DFT results

In2AlN2P (Pm), Si substituting for P (next to 4 In), 1 in 4 / DFT-r2SCAN / near-Fermi-level density of states (DOS, window half-width ≈ 0.4 eV): 0.076 states/eV per atom
TaSc2Ba3O9 (P-3m1), neutral scandium antisite on the barium site (site 1 of 2), 30-site supercell, all Δμ = 0 relative to the elemental phases / DFT-r2SCAN / formation energy: -1.9 eV
BiAuCa (R-3m) / PBEsol+D3(BJ) / near-Fermi-level density of states (DOS, window half-width ≈ 0.4 eV): 0.215 states/eV per atom
Ag3In5 (Pmm2), neutral In vacancy (site 3 of 5), 32-atom cell / DFT-PBEsol / near-Fermi-level density of states (DOS, window half-width ≈ 0.4 eV): 0.379 states/eV per atom
SrGe2O5 (P-1), neutral missing germanium atom (site 3 of 3), 48-site supercell / DFT-r2SCAN / mean outward relaxation of the nearest neighbours around the defect: 0.016 Å / maximum atomic displacement in the host lattice: 0.776 Å
Al2YInN4 (P3m1), neutral yttrium antisite on the indium site, (0001) biaxial strain ε = +3% (indexed on the ordered crystal's axes), 32 atoms per cell / DFT-HSE06 / computed maximum gap around the Fermi energy: 2.712 eV / computed energy gap between occupied and unoccupied states: 2.712 eV
Cu2NiCo (P3m1) / DFT-r2SCAN / B0: 186 GPa
Heusler AlCo2Ta, (110)-oriented surface, 4.2 Å thin film / EAM (force field) / surface energy γ: 1.5 J m⁻²
Cu2O (Pn-3m) / CAM-B3LYP / computed maximum gap around the Fermi energy: 5.391 eV / computed energy gap between occupied and unoccupied states: 5.391 eV; vs experiment: band gap = 2.2 eV (cuprite)
Cu4Ca2SiGe (P-3m1), (10-10)-oriented surface, 10.6 Å thin film / PET-OMAD-S (machine-learned potential) / surface energy γ: 1.3 J m⁻²
LaPt4 (I4/mmm) / DFT-PBEsol / near-Fermi-level density of states (DOS, window half-width ≈ 0.4 eV): 1.033 states/eV per atom / Voigt–Reuss–Hill shear modulus: 25.00 GPa / VRH Young's modulus: 71.50 GPa / C11: 233.8 GPa / C12: 164.4 GPa / C13: 133.3 GPa
Cr4InAuS8 (F-43m), neutral missing chromium atom, 28-site supercell / DFT (LDA) / net spin magnetic moment per cell: 17.96 Bohr magnetons / highest spin magnetic moment among all atomic sites: 2.843 Bohr magnetons
In2La6Sb (P-62m), (10-10)-oriented surface, 22.6 Å thin film / DFT (LDA) / near-Fermi-level density of states (DOS, window half-width ≈ 0.2 eV): 1.459 states/eV per atom
NiCo3Ir (Cm) / DFT-r2SCAN / B0: 235 GPa
Zn2Au2CaSr (P-3m1), (11-20)-oriented surface, 11.3 Å thin film / HSE12s / computed band gap: 0.0 eV
Al3RuHf2 (P63/mmc), (10-10)-oriented surface, 4.5 Å thin film / vdW-DF-cx / electron work function: 3.3 eV